First-principles data

RbBa2BiO5 in Immm by r²SCAN => 1D u_rms(Rb) at 298 K 0.156 Å, 1D u_rms(Ba) at 298 K 0.084 Å, 1D u_rms(Bi) at 298 K 0.068 Å, 1D u_rms(O) at 298 K 0.117 Å
rhombohedral La6O12Te in R-3 by r²SCAN => 1D u_rms(La) at 298 K 0.070 Å, 1D u_rms(Te) at 298 K 0.058 Å, 1D u_rms(O) at 298 K 0.087 Å
herbertsmithite (Cl2Cu3H6O6Zn) by r²SCAN => 1D u_rms(Cu) at 298 K 0.097 Å, 1D u_rms(Zn) at 298 K 0.101 Å, 1D u_rms(O) at 298 K 0.099 Å, 1D u_rms(H) at 298 K 0.158 Å, 1D u_rms(Cl) at 298 K 0.119 Å
orthorhombic BaBrMnO2 in Cmcm by r2SCAN+U => 1D u_rms(Ba) at 298 K 0.104 Å, 1D u_rms(Mn) at 298 K 0.103 Å, 1D u_rms(O) at 298 K 0.109 Å, 1D u_rms(Br) at 298 K 0.132 Å